Computed values

| Formula | Space group | Case | Theory | Result | lab value |
|---|---|---|---|---|---|
| Mg<sub>3</sub>TeO<sub>6</sub> | #148 | - | HSE06 | calculated band gap 5.23 eV | - |
| CaSb<sub>2</sub> | #12 | - | r2SCAN+rVV10 | width of the hyperbolic range of photon energy 0.74 eV; chroma C* 2; lightness L* 76.4; redness a* 2; yellowness b* 0.0; least plasma energy over polarisations 1.83 eV | - |
| Sr3Ga3Al | C2/m | - | r2SCAN+rVV10 | magnetic moment 0.00 μB/atom | - |
| Mn<sub>3</sub>FeGe<sub>2</sub> | #38 | - | r²SCAN | volume 13.9 Å³/atom | - |
| ZrTaOs (0 1 3) | #74 | - | r²SCAN | surface energy 2.76 J/m2 | - |
| NaGaGe<sub>2</sub>O<sub>6</sub> clinopyroxene | - | - | HSE06 | calculated band gap 4.83 eV | - |
| LuCo<sub>3</sub>Be<sub>2</sub> (30-31) | #191 | - | r²SCAN | work function 3.97 eV | - |
| CaCu4As2 | R-3m | - | rev-vdW-DF2 | formation energy -0.36 eV/atom | - |
| Cu6Fe2SnS8 | P-4m2 | - | r²SCAN | density 4.73 g/cm³; energy above competing phases 9 meV/atom; cohesive energy 3.95 eV/atom | density = 4.66 g/cm³ (mawsonite) |
| Ca<sub>5</sub>Au<sub>2</sub> | #15 | - | r²SCAN | magnetic moment 0.00 μB/atom | - |
| RbSnP | #186 | - | r2SCAN+rVV10 | formation energy -0.45 eV/atom | - |
| Y<sub>2</sub>Ir<sub>2</sub>Sn | #127 | - | r2SCAN+rVV10 | density 10.69 g/cm³; energy above competing phases 152 meV/atom; cohesive energy 6.22 eV/atom; states at Fermi level 0.59 per eV per atom | - |
| MgAl2SnAs4 | I-42m | - | HSE06 | calculated least direct gap 1.96 eV | - |
| MnSc<sub>2</sub>O<sub>4</sub> | #227 | - | r2SCAN+U with the gap of HSE06, with independent particles | film's extinction coefficient k at 365 nm 0.00; film's refractive index n at 365 nm 2.07 | - |
| Gd2W4O15 | P21/c | - | r2SCAN+U+rVV10 | bulk modulus 48 GPa | - |
| NaLuO<sub>2</sub> | #166 | gap: own, wavelength: 589, thickness: 500 | r2SCAN with independent particles and r2SCANh's gap, where absorption reaches 1 per μm | photon energy at which absorption reaches 1 per μm 5.42 eV | - |